| Formula | Symmetry | Case | Theory | Remark | Result |
|---|---|---|---|---|---|
| Al2AgCo | I-4m2 | - | DFT (LDA) | - | electronic density of states near the Fermi level (within about 0.4 eV) 0.482 states/eV per atom |
| Al5CuCo4 | P4/mmm | - | DFT (r2SCAN) | - | V/N 11.6 Å³ per atom |
| PdCs2TeSe | Pmc21 | - | hybrid DFT (HSE06) | - | E_f -1.00 eV atom⁻¹ |
| CuIr8 (100) surface | I4/mmm | 12.1 Å thick film | r²SCAN+SOC | doubtful: it includes the strain energy of another functional's geometry | γ_surf 3.05 J/m² |